DFT results

r2SCAN run on Hf-Zr-Ru compound HfZr4Ru (C2/m) finished: volume = 20.9 Å³ per atom
r2SCAN run on Sc-Ti-Co compound Sc2Ti3Co2 (C2/m) finished: volume = 16.9 Å³ per atom
r2SCAN run on Cr4FeCuSe4S4 (F-43m) finished: volume = 18.9 Å³ per atom
r2SCAN+rVV10 run on NbVW2S8 (Pmm2) finished: volume = 18.3 Å³ per atom